Calculated properties

- Ba2BiBr (R-3m): r²SCAN elastic stiffness constant C13 15.02 GPa, elastic stiffness constant C33 23.17 GPa, elastic stiffness constant C44 15.12 GPa, ν_VRH 0.254, longitudinal sound velocity v_l (polycrystalline) 2.647 km/s, shear sound speed (polycrystalline) 1.519 km/s
- hexagonal MoRuCo (#194): r²SCAN average volume per atom 13 Å3/atom
- monoclinic NbWCu2Al4 (#5): HSE (remark: doubtful: it includes the strain energy of another functional's geometry) E_form -0.1 eV/atom
- triclinic C6H14Fe2N4O4Te2 (#2): r2SCAN+D3(BJ) E_form -0.2 eV/atom
- rhombohedral RuCo3Ni3 (#160): BEEF-vdW near-Fermi-level density of states (DOS, window half-width ≈ 0.2 eV) 1.387 states/eV per atom, degree of spin polarisation around E_F -54.34 %, maximum atom-resolved spin moment 1.725 Bohr magnetons
- stannite Cu2MnSnS4 (I-42m), +1% uniaxial strain along [001], other dimensions held: MACE-MPA-0 (machine-learned potential) energy relative to the unstrained structure 0.499 meV atom⁻¹, uniaxial tensile stress (negative in compression) 0.766 GPa
- trigonal Sn3TeS3Se2 (#156), lattice fixed to that of Pt3TeS3Se2: rev-vdW-DF2 calculated energy gap 0.0 eV
- Ag2GeSSe2 (Cmc21): GGA-PBEsol average volume per atom 24 Å3/atom